Q: What does MACE-MPA-0+D3(BJ) (machine-learned potential) give for the (100) surface plane of BaSiTe$_{3}$ (P-1) (16.9 Å thick)?
A: The surface formation energy is 0.3 J m-2.